Calculated properties

## monoclinic potassium yttrium carbonate (C2/c, no. 15)
r2SCAN with HSE06's edges results
n-type Schottky barrier height with Al(001) (r2SCAN with HSE06 band edges): 1.87 eV
r2SCAN hole SBH in contact with Al(001) using band edges from HSE06: 4.32 eV